Computed values

PBEsol on r²SCAN+rVV10 geometries gives a freestanding (0001)-oriented film of wurtzite GaN (P63mc, 6 cation layers thick) (adsorption of OH⁻ at the positive polar face and H⁺ at the opposite face, each at an areal density of 2 per 35 Å², 2×2 cell) (remark: not checked against measurements; unsure, as the film's gap is nearly or fully closed in r2SCAN+rVV10; includes the effect of the field from its faces' net charge) an excess energy per surface area (mean of both faces, relative to the crystal and free H2O at 0 K) of 1.008 J/m², an energy relative to the bulk wurtzite (P63mc) phase and free H2O at 0 K of 184.2 meV per cation and an energy change from the bare film (per pair of charges put on the faces, taking up H2O, negative if favorable) of -4.554 eV.
PBEsol on r²SCAN+rVV10 geometries gives a free-standing (001) film of 4 cation layers cut from tetragonal (P42/nmc) HfO2 (indexed on a 3.6 × 3.6 × 5.2 Å cell, with 2 × (O replaced by 2 F) on each face per 25 Å² cell) (remark: not checked against measurements; the film left that phase as it relaxed, and what it became depends on the search) an excess energy per surface area (mean of both faces, relative to the crystal and free HF and H2O at 0 K) of -1.339 J/m² and an energy relative to the bulk monoclinic (P21/c) phase and free HF and H2O at 0 K of -396.4 meV per cation.